crystal; case; theory; remark; result
α-cristobalite SiO2(101) with 4.9 single silanols per nm²; "C atom (in C12H16HfN; bonded to H, 2 C and Hf; one of 8 alike) of the adsorbed product of the step O-Hf(MeCp)2(OMe)* + NH3 → O-Hf(MeCp)2(NH2)* + MeOH (earlier: Hf(MeCp)2Me(OMe) binds at O-H and loses Me as CH4), coverage 0.61 per nm²"; HSE06 ΔSCF on r²SCAN+rVV10 geometries; "not checked against measurements; the product may have lower forms"; core-level C 1s binding-energy shift (relative to C bonded to H, 2 C and Hf in gaseous Hf(MeCp)2Me(OMe), 1.42, 1.42 and 2.50 Å from its heavy neighbours) 0.39 eV
Ir(111), with a quarter layer of O in fcc hollows (2×2); "C atom (bonded to 3 H and Si; C-Si 1.90 Å) of intact adsorbed SiMe4, coverage 0.98 per nm²"; RPBE ΔSCF on r²SCAN+rVV10 geometries; not checked against measurements; core-level C 1s binding-energy shift (relative to C bonded to 3 H and Si in gaseous SiMe4, after adding the adsorbate-free surface's work function) -1.07 eV
ruthenium (0001) bearing a complete H adlayer in the fcc positions; "C atom (in C4HF6; bonded to H and 2 C, and to Ru of the surface) of reacted hexafluorobutadiene (turned into C4HF6 (with H from the slab, on Ru)), coverage 0.99 per nm²"; RPBE ΔSCF on r²SCAN+rVV10 geometries; "not checked against measurements; other products may be lower"; core-level C 1s binding-energy shift (relative to C bonded to 2 C and F in gaseous C4F6, after adding the adsorbate-free surface's work function) -4.86 eV
surface-fluorinated (-111)-oriented monoclinic HfO₂ (fluorine areal density 18.3 nm⁻²); "C atom (bonded to 3 H and N; one of 4 alike) of intact adsorbed SiMe2(NMe2)2, coverage 0.76 per nm²"; HSE06 ΔSCF on r²SCAN+rVV10 geometries; "not checked against measurements; the surface is metastable, as it has a lower form; a bond of the surface opens"; core-level C 1s binding-energy shift (relative to C bonded to 3 H and N in gaseous SiMe2(NMe2)2) 1.92 eV
bare RuAl(110); "C atom (in C2H5Zn; bonded to 3 H and C) of reacted ZnEt2 (split into C2H5Zn (on Ru) and C2H5 (on Ru)), coverage 1.00 per nm²"; r²SCAN ΔSCF on r²SCAN+rVV10 geometries; "not checked against measurements; other products may be lower; a charge-transfer final state, so the main line may lie higher"; "core-level C 1s binding-energy shift (relative to C bonded to 3 H and C in gaseous ZnEt2, after adding the adsorbate-free surface's work function) -1.24 eV; final-state (screening) part of the C 1s shift (relative to C bonded to 3 H and C in gaseous ZnEt2, after adding the adsorbate-free surface's work function) -1.83 eV"
clean Mo(110) surface; "C atom (in CO; bonded to O, and to 3 Mo of the surface) of the adsorbed product of the step Mo(CO)6 → Mo(CO)5* + CO*, coverage 0.89 per nm²"; PBEsol ΔSCF on r²SCAN+rVV10 geometries; "not checked against measurements; the product may have lower forms"; core-level C 1s binding-energy shift (relative to C bonded to O and Mo in gaseous hexacarbonylmolybdenum, after adding the adsorbate-free surface's work function) -3.93 eV
α-Al₂O₃; aluminum-site carbon complexed with interstitial oxygen, charge -1, atom: C with 3 O at 1.17 to 1.41 Å, part of the defect; r²SCAN ΔSCF; "such values missed their lab check; less sure, as charge may have moved towards the hole"; "core-level C 1s binding-energy shift (relative to C on Al's site at charge +1) -2.98 eV; final-state (screening) part of the C 1s shift (relative to C on Al's site at charge +1) 0.01 eV"
clean Rh(111) surface; "C atom (in C6H18HfN3; bonded to 3 H and N; C-N 1.45 Å) of the adsorbed product of the step Hf(NMe2)4 → Hf(NMe2)3* + NMe2*, coverage 1.01 per nm²"; r²SCAN ΔSCF on r²SCAN+rVV10 geometries; "not checked against measurements; the product may have lower forms; the hole is probably overscreened in this small cell"; "core-level C 1s binding-energy shift (relative to C bonded to 3 H and N in gaseous Hf(NMe2)4, after adding the adsorbate-free surface's work function) -0.21 eV; final-state (screening) part of the C 1s shift (relative to C bonded to 3 H and N in gaseous Hf(NMe2)4, after adding the adsorbate-free surface's work function) -1.71 eV"
dimerized Si(100) (2×1) with a monolayer of Cl, one on each dimer atom; "C atom (in C4H12HfO4; bonded to 3 H and O; one of 4 alike) of reacted Hf(OMe)4 (turned into C4H12Cl2HfO4 (with Cl2 from the slab, on Si)), coverage 0.85 per nm²"; r²SCAN ΔSCF on r²SCAN+rVV10 geometries; "not checked against measurements; other products may be lower"; "core-level C 1s binding-energy shift (relative to C bonded to 3 H and O in gaseous Hf(OMe)4) -0.23 eV; initial-state part of the C 1s shift (relative to C bonded to 3 H and O in gaseous Hf(OMe)4) 0.94 eV; final-state (screening) part of the C 1s shift (relative to C bonded to 3 H and O in gaseous Hf(OMe)4) -1.17 eV"
clean W(110) surface; "C atom (in C8H13Pt; bonded to H and 2 C) of reacted Pt(MeCp)Me3 (split into C8H13Pt (on W) and CH3 (on W)), coverage 0.88 per nm²"; PBEsol ΔSCF on r²SCAN+rVV10 geometries; "not checked against measurements; other products may be lower"; core-level C 1s binding-energy shift (relative to C bonded to H, 2 C and Pt in gaseous Pt(MeCp)Me3, 1.41, 1.43 and 2.33 Å from its heavy neighbours, after adding the adsorbate-free surface's work function) -1.67 eV
β-Si₃N₄(0001) surface with 6.0 NH₂ and 6.0 NH groups per nm²; "C atom (bonded to 3 H and Al; one of 2 alike) of intact adsorbed AlMe2Cl, coverage 0.67 per nm²"; PBEsol ΔSCF on r²SCAN+rVV10 geometries; not checked against measurements; core-level C 1s binding-energy shift (relative to C bonded to 3 H and Al in gaseous AlMe2Cl) -2.73 eV